1. trigonal calcium magnesium telluride CaMgTe<sub>2</sub> (No. 156), biaxially strained by +3.6% in the (0001) plane: PET-MAD-S 1.6 (machine-learned potential) mean atomic volume 39.6 Å³ per atom
2. Sb (Pm-3m), at 0.5 GPa: PW91 total density of states (TDOS) at E<sub>F</sub> 0.487 states/eV per atom, ⟨v<sub>F</sub>⟩ 15.96 10⁵ m/s